Calculated properties

Al6Rh2IrCo2Ru in #25; vdW-DF-C09; theoretical band-gap energy 0.00 eV
ordered Sr0.25Ca0.75Ni in #156; r²SCAN; net spin moment 0.07 Bohr magnetons per atom
Ti-Mo-Ir compound Ti5Mo4Ir in #123; GGA-PBEsol; lattice parameter a 3.098 Å; unit-cell edge length c 15.73 Å; mass density 8.967 g/cm3; average distance from each atom to its closest neighbor 2.691 Å
Fe-Rh-Au compound FeRhAu in #129; GGA-PBEsol; net spin moment 0.97 Bohr magnetons per atom
W3NbS3Se5 in #156; r²SCAN+D3(BJ); average volume per atom 19.8 Å³ per atom
PtCu3 in Pm-3m, +3% uniaxial strain along [110], other dimensions held; r²SCAN+SOC; density of states within about 0.2 eV of the Fermi energy 0.449 states/eV per atom
Ne (neon) in #225; r²SCAN+D3(BJ) (remark: doubtful: two programs disagree under rVV10); average volume per atom 17.3 Å³ per atom
CaSnO3 (calcium stannate) in #127; HSE; theoretical band-gap energy 3.83 eV [lab value: CaSnO3 (perovskite, Pnma): optical gap = 4.44 eV]
MgZrPd2 in Cmmm; MACE-MPA-0 (machine-learned potential); energy per atom referenced to the P4/mmm atomic arrangement 23.89 meV/atom
Sr2ZnPBi in #11; HISS; average volume per atom 31.2 Å³ per atom
Fe-Co-Pt compound Fe3CoPt2 in #10, -3.6% biaxial strain in (010), no Poisson relaxation; TM; net spin moment 1.79 Bohr magnetons per atom
platinum zinc antimonide Pt3ZnSb2 in #63; r²SCAN; average volume per atom 19.4 Å³ per atom
ordered Sc0.5In0.5N in #156, uniaxial strain ε = -2.4% along [0001]; r²SCAN; electron effective mass m* 0.21 m_e
potassium thallium tantalum selenide KTl2TaSe4 in #121; GAM; C44 2.30 GPa
barium cadmium oxide BaCd3O4 in #65, using the BaSr3O4 cell parameters; HSE (remark: doubtful); theoretical minimum direct band gap 0.646 eV
hafnium zinc gallium nitride Hf4ZnGaN2 in #187; GGA-PBEsol; density of states within about 0.2 eV of the Fermi energy 0.307 states/eV per atom
scandium nickel oxide ScNiO3 in #161; rSCAN (remark: doubtful: it includes the strain energy of another functional's geometry); heat of formation -2.43 eV atom⁻¹
GaAl2InSb3As in #6, +1% (001) biaxial strain; HSE; theoretical minimum direct band gap 0.187 eV; strain energy Es 2.511 meV/atom; average of the two in-plane principal stresses (tension taken as positive) 1.226 GPa
PbMoO4 in I41/a, at 16 GPa; TASK; theoretical minimum direct band gap 2.677 eV
Ba2Al3GaO8 in P3; revTPSS (remark: doubtful: it includes the strain energy of another functional's geometry); heat of formation -2.86 eV atom⁻¹
ordered Cd0.5Zn0.5S in #156, +2% (0001) biaxial strain; PET-OMAD-S+D3(BJ) (machine-learned potential); strain energy Es 5.962 meV/atom; average of the two in-plane principal stresses (tension taken as positive) 2.182 GPa
zirconium titanium boride Zr2Ti2B3 in #12; GGA-PBEsol; average volume per atom 14.4 Å³ per atom
MnFeGe in Pmmn, +2.4% biaxial strain in the (001) plane, other dimensions held; SCAN+rVV10; net spin moment 1.79 Bohr magnetons per atom
CBr3F (tribromofluoromethane) in #62; PET-MAD-S 1.6+D3(BJ) (machine-learned potential); average volume per atom 25.6 Å³ per atom
TiHfS3Se in #8; DFT-LDA (remark: doubtful: the gap is so narrow that the bands may be crossed or inverted); theoretical minimum direct band gap 0.133 eV
lutetium rhodium hydride LuRhH6 in #166; TPSS; average volume per atom 7.4 Å³ per atom
silver aluminum sulfide AgAl2S4 in #111, +1.5% biaxial strain in (001), no Poisson relaxation; r²SCAN; density of states within about 0.2 eV of the Fermi energy 0.673 states/eV per atom; strain energy Es 3.711 meV/atom; average of the two in-plane principal stresses (tension taken as positive) 1.645 GPa
Be3CdHg3S7 in R3m, +0.5% uniaxial strain along [0001]; GGA-PBEsol (remark: doubtful: the gap is so narrow that the bands may be inverted); hole effective mass (harmonic mean over directions) 0.197 m_e
Zr-Rh-Ga compound Zr3Rh2Ga4 in #174, under 4 GPa pressure; GGA-PBEsol; average volume per atom 16.4 Å³ per atom
Zr4Pd4In2BiSb in I-4, +0.5% biaxial strain in the (001) plane; PET-OMAD-S (machine-learned potential); average volume per atom 21.3 Å³ per atom
BaAuAlH6 in F-43m; r²SCAN+D4; density of states within about 0.2 eV of the Fermi energy 0.120 states/eV per atom
PtAuPb2 in P-3m1; r²SCAN; heat of formation -0.20 eV atom⁻¹